formula & case & theory & remark & net spin on all the Si atoms [electrons] & net spin on all the Zn atoms [electrons] \\
\hline
Si & Zn$_\text{i}$ defect, q = +1, S = 1/2, approximately T$_{d}$ symmetry & PBEsol on HSE06 geometries & probably depends on the cell's size & 0.84 & 0.16 \\